Computed values

Calculations on ThCu2Si2 [I4/mmm] with PET-OMat-S (machine-learned potential) yield a formation energy of -0.6 eV per atom.

With SCAN, we obtain for GeSi3C3Sn [P3m1] (+3% biaxial strain in the (0001) plane) a computed band gap of 0.0 eV.

Calculations on V2IrNiSi2 [R3m] with PET-OMat-S (machine-learned potential) (remark: without LO-TO splitting) yield a highest zone-center phonon frequency of 314 cm⁻¹.

Calculations on TaNb4N5 [Cm] (-3% uniaxial strain along [001]) with r2SCAN meta-GGA yield a volume of 11 Å³ per atom.

Calculations on HfTaCSi [R3m] with r2SCAN meta-GGA yield a density of states within about 0.2 eV of the Fermi level of 0.622 states/eV per atom and a mean Fermi velocity of 4.184 10⁵ m/s.

Calculations on silica [C2/c] (-1.6% uniaxial strain along [001]) with PW91 (remark: doubtful) yield a hole mass (harmonic mean over directions) of 2.748 m_e.

Calculations on Ge3Si2C [Imm2] with DFT (PBEsol) yield a volume of 18 Å³ per atom.

Calculations on thorium digermanide [I4_1/amd] (-0.75% biaxial strain in the (001) plane) with DFT (PBEsol) yield a volume of 22 Å³ per atom.